First-principles data

According to HSE06+D3(BJ), a vacant O site near the amorphous HfO2/monolayer WSe2 interface (6.3 Å into the amorphous HfO2 from interface 1, total charge 0, reaction: among the atoms of the O vacancy + H2, a step that breaks Hf-O, Hf-O, Hf-O and Hf-H and forms Hf-H and Hf-O) (remark: one path at one site in one model; a more direct path may be much lower; not checked against measurements) has an apparent activation energy relative to the separated neutral site and gas-phase H2 of -1.10 eV. At the DFT (r2SCAN) level, a regular Si-O bond near the interface of nitrided SiO2 on Si0.75Ge0.25(110) strained to Si (0.0 Å into the amorphous SiO2 from interface 1, total charge 0, reaction: among the atoms of Si-O + H2, a step that breaks H-H and forms Si-H and O-H) (remark: one path at one site in one model; a more direct path may be much lower; not checked against measurements) shows an apparent activation energy relative to the separated neutral site and gas-phase H2 of 2.27 eV. At the DFT (r2SCAN) level, O vacancy near the amorphous SiO2/amorphous InGaZnO4 interface (model 2) (6.4 Å into the amorphous InGaZnO4 from interface 2, total charge 0, reaction: the O vacancy + H2 → 2 H on its cations) (remark: one path at one site in one model; HSE06 and r2SCAN have different tops; not checked against measurements) shows an apparent activation energy relative to the separated neutral site and gas-phase H2 of 1.64 eV. At the hybrid DFT (HSE06) level, an oxygen vacancy near the a-SiO2/β-Ga2O3(-201) interface (5.1 Å into the amorphous SiO2 from interface 1, total charge 0, reaction: Si-Si + H2 → Si-H + H-Si) (remark: one path at one site in one model; not checked against measurements) shows an apparent activation energy relative to the separated neutral site and gas-phase H2 of 2.34 eV and an energy of the reaction-path end point relative to the neutral site and H2 at infinite separation of -0.28 eV. At the r²SCAN+rVV10 level, O vacancy near the amorphous HfO2/amorphous SiO2 interface (model 2) (1.0 Å into the amorphous HfO2 from interface 1, total charge 0, reaction: the O vacancy + H2 → 2 H on its cations) (remark: one path at one site in one model; the H2 is bound to the site; not checked against measurements) shows an apparent activation energy relative to the separated neutral site and gas-phase H2 of 0.43 eV and an energy of the reaction-path end point relative to the neutral site and H2 at infinite separation of -0.88 eV. According to r²SCAN+rVV10, an O vacancy near the interface of SiO2 on the polar faces of GaN (1.2 Å into the amorphous SiO2 from interface 1, the Ga face, (0001), of GaN against SiO2, total charge 0, reaction: the O vacancy + H2 → 2 H on its cations) (remark: one path at one site in one model; more than one step, with one saddle converged; not checked against measurements) has an apparent activation energy relative to the separated neutral site and gas-phase H2 of 1.39 eV.